Q: What does DFT (LDA) give for Fe₃RuZn₂Ge₂ [I4mm] (remark: doubtful: it includes the strain energy of another functional's geometry)?
A: The enthalpy of mixing ΔH_mix from the P4/mmm end members Ru₂ZnGe and Fe₂ZnGe is 23.78 meV per atom.

Q: What does DFT (LDA) give for FeRuZnGe [I4/mmm] (remark: doubtful: it includes the strain energy of another functional's geometry)?
A: The enthalpy of mixing ΔH_mix from the P4/mmm end members Ru₂ZnGe and Fe₂ZnGe is 27.21 meV per atom.